Computed values

ωB97M-V//ωB97X-D3(BJ) predicts that the gas-phase dissociative electron attachment e⁻ + GaMe2(CF3) → GaMe2⁻ + CF3 (remark: not checked against measurements) has a thermochemical threshold energy at 0 K of 2.38 eV.

DFT-r2SCAN predicts that the V_Al–V_O complex in corundum (Al2O3) (defect charge of -1) has a Bader charge of Al (one atom 3.4 Å from the defect's centre) of 2.51 e.

DFT-r2SCAN predicts that an O atom (bonded to 2 In, 1 Ga and 1 Zn at 1.86 to 2.35 Å) in a-InGaZnO (In:Ga:Zn = 2:1:2) (sample 4, generated by quenching, no defect introduced) (remark: such values missed their lab check; a learned potential made the glass) has a quadrupole coupling C_Q of ¹⁷O of -1.74 MHz and a field-gradient asymmetry η of 0.64.

DFT-r2SCAN predicts that the recoil ejection of Cl from the surface of initially bare Cu(111), then modified (added Cl: 6.1 per nm²) (kick along the outward normal to the Cl atom, which has 3 Cl-Cu bonds to the surface and is outermost, 0.66 nm² cell at 0 K) (remark: this method missed its lab check on differences between elements' cohesive energies) has a frozen-atom removal energy (to take neutral Cl far away with every atom frozen) of 3.48 eV.

PBEsol ΔSCF on HSE06 geometries gives a Hf atom (bonded to 7 O at 2.05 to 2.27 Å; 2.6 Å from the defect's centre; 1.0 Å into the monoclinic HfO2 from the interface) at an O vacancy with added 2 H (charge +4; 0.9 Å into the amorphous SiO2 from the interface) in a stack of monoclinic HfO2(001) slab supported on non-crystalline SiO2 (remark: atoms' shifts narrowly missed their lab check; one small model of the interface; includes a wider rearrangement of the stack; atoms move off their sites; the passivant doesn't stay bonded at the defect; the defect has rebonded away from its first site; the frozen core made Hf's shifts 21% too large in test molecules) a core-level Hf 4f binding-energy shift (relative to the mean line inside the monoclinic HfO2 without the defect) of 1.38 eV, an initial-state part of the Hf 4f shift (relative to the mean line inside the monoclinic HfO2 without the defect) of 1.25 eV and a final-state (screening) part of the Hf 4f shift (relative to the mean line inside the monoclinic HfO2 without the defect) of 0.13 eV.

vdW-DF2 predicts that RuCpEt(CO)2 adsorbed on bare Co(0001) (coverage 0.68 per nm², intact) has a shortest bond from adsorbate C to surface Co of 1.90 Å.

r2SCAN+rVV10 gives Fe on W's site in free-standing monolayer 2H-WSe2 (remark: a lower bound, as the guest's own compounds aren't counted; not checked against measurements) a formation energy when neutral (W-rich, with Fe from bcc Fe) of 2.67 eV and a formation energy when neutral (Se-rich, with Fe from bcc Fe) of 1.05 eV.

ωB97M-V/C-PCM//B3LYP-D4 predicts that Ge–H cleavage of GeH2(GeH3)-H by OH⁻ (germanium cluster model, aqueous) (adduct-free direct pathway, 1 M etchant, 3 added explicit waters) (remark: this method missed its lab check; no saddle was found, so a constrained structure stands in for it) has a Gibbs energy of the first transition state relative to the separated reactants (Ge-O forms, Ge-H breaks and H transfer, 25 °C) of 121.9 kJ/mol.

scalar-relativistic r2SCAN gives the La–Au pair (neutral atoms, isolated) (lowest electronic state found, positive when Au carries the partial positive charge) a dipole moment (0.4 Å apart) of -3.37 D, a dipole moment (0.45 Å apart) of -2.72 D, a dipole moment (0.5 Å apart) of -3.22 D, a dipole moment (0.6 Å apart) of -2.19 D, a dipole moment (0.7 Å apart) of -1.55 D and a dipole moment (0.8 Å apart) of 2.56 D.

LDA on r2SCAN+rVV10 geometries gives a free-standing (011) film of 8 cation layers cut from polar orthorhombic (Pca21) HfO2 (polar axis c, with 1 NH3 taken up on each face per 37 Å² cell) (remark: not checked against measurements) an energy of the crystal that it was cut from relative to the bulk monoclinic (P21/c) phase of 48.6 meV per cation.

rev-vdW-DF2 gives Ru(C6H6)_ads → Ru_ads + C6H6_ads on ruthenium (10-15) (remark: this method puts whole depositions too far uphill) a reaction energy (each species adsorbed separately) of 0.19 eV.

B2GP-PLYP-D3(BJ)//ωB97X-D3(BJ) predicts that the gas-phase ion-pair formation e⁻ + YCl2(SH) → YCl(SH)⁺ + Cl⁻ + e⁻ (remark: not checked against measurements) has a thermochemical threshold energy at 0 K of 8.17 eV.

ωB97X-D3(BJ) gives gaseous SiEtCl2 (name: dichloro(ethyl)silicon) a zero-point energy of 1.898 eV.

r2SCAN-D4//ωB97X-D3(BJ) predicts that the gas-phase dissociative electron attachment e⁻ + SiMe(OEt) → Si(OEt)⁻ + CH3 (remark: not checked against measurements) has a thermochemical threshold energy at 0 K of 2.29 eV.

a collision-limit estimate on r2SCAN-D4//PBE0-D3(BJ) predicts that the gas-phase reaction GaMe2(SiMe3) → GaMe2 + SiMe3 (remark: not checked against measurements) has a log10 of an upper bound on the high-pressure rate constant in s⁻¹ (200 °C) of -11.3, a log10 of an upper bound on the high-pressure rate constant in s⁻¹ (300 °C) of -6.2 and a log10 of an upper bound on the high-pressure rate constant in s⁻¹ (400 °C) of -2.6.

ωB97M-V//ωB97X-D3(BJ) predicts that the reactant complex of the gas-phase insertion ScCl3 + SiF2 → Sc(SiClF2)Cl2 (singlet) (remark: not checked against measurements) has an enthalpy at 298 K relative to the separated reactants of -109.1 kJ/mol.

r2SCAN+rVV10 gives an Au monomer on W(110) (remark: this method missed its lab check on barriers) a hopping diffusion barrier in the easiest direction of 0.259 eV.

DFT-PBEsol predicts that ZrO2 with the antipolar Pbca structure (εxx = εyy = -1% referred to the polar phase's (001) plane, this phase's own lowest-energy orientation) (remark: not checked against measurements) has an energy relative to the polar Pca21 film of -16.2 meV per formula unit.

rev-vdW-DF2 gives the reaction Ru(EtCp)2* → Ru(EtCp)* + (EtCp)* on Ru/Si-terminated CsCl-type RuSi(110) (remark: this method missed its lab check; the saddle is mainly another motion than the bond's breaking) an activation barrier from the adsorbed reactant of 2.07 eV and an energy of the transition state relative to the gas-phase reactant of 1.16 eV.

rev-vdW-DF2 gives the elementary step CH3CO* + * → CH2CO* + H* on Ir(211) (remark: not checked against measurements) a reaction energy (each species adsorbed separately) of 0.04 eV.

ωB97M-V/C-PCM//B3LYP-D4 predicts that the aqueous cleavage of the Si-N bond of Si(NH2)2(OH)-NH2 (a cluster model of silicon nitride) by HF2⁻ (3 further explicit waters, etchant at 1 mol/L, associative path) (remark: this method missed its lab check) has a Gibbs energy of the reactant complex relative to the separated reactants (25 °C) of 20.7 kJ/mol, a Gibbs energy of the first transition state relative to the separated reactants (Si-F forms, 25 °C) of 48.5 kJ/mol, a Gibbs energy of the first intermediate relative to the separated reactants (adduct, 25 °C) of -10.8 kJ/mol, a Gibbs energy of the second intermediate relative to the separated reactants (adduct, 25 °C) of -16.6 kJ/mol, a Gibbs energy of the second transition state relative to the separated reactants (Si-N breaks, 25 °C) of -13.8 kJ/mol and a Gibbs energy of the product complex relative to the separated reactants (25 °C) of -11.1 kJ/mol.

DFT-r2SCAN predicts that Pca2₁ Hf0.5Zr0.5O2 ((111) thin film, in-plane biaxial strain +3%, one Hf16Zr16O64 quasirandom supercell, homogeneous ferroelectric switching along the polar/spacer layer-exchange path) (remark: not checked against measurements) has a spontaneous polarization (half the charge switched along c) of 40.7 μC/cm².

PBE0-D3(BJ)/SMD//B3LYP-D4 gives the aqueous cleavage of the Si-O bond of Si(OSiH3)F2-OSiH3 (a cluster model of SiO2) by water (helped by ethylenediamine) (3 further explicit waters, etchant at 1 mol/L, an alternative to the lowest path found, associative path) (remark: this method missed its lab check) a Gibbs energy barrier at 25 °C (largest rise from the reactants or any minimum reached first) of 42.5 kJ/mol.

ωB97M-V/SMD//B3LYP-D4 with 12 explicit outer waters predicts that the neutral complex [TiO(C2H6O7P2)(H2O)3] in water (octahedral, singlet, ligand bound by 2 phosphoryl O, protonated at alcohol O and phosphoryl O ×2; ligand, in any protonation state: 1-hydroxyethane-1,1-diphosphonate) has a total intrinsic atomic orbital charge on the outer waters of 0.26 e.